Calculated properties

When P2Pd (C2/c) is calculated with HSE06 with spin–orbit coupling, the intrinsic S(600 K) along the σ_max axis is -599 μV K⁻¹, the intrinsic S(900 K) along the σ_max axis is -361 μV K⁻¹, the zero-doping Seebeck coefficient at 600 K in the second most conductive principal direction is -487 μV K⁻¹, the zero-doping Seebeck coefficient at 900 K in the second most conductive principal direction is -346 μV K⁻¹, the Seebeck coeff. (intrinsic, 3rd most conductive direction, 600 K) is 659 μV K⁻¹ and the Seebeck coeff. (intrinsic, 3rd most conductive direction, 900 K) is 388 μV K⁻¹.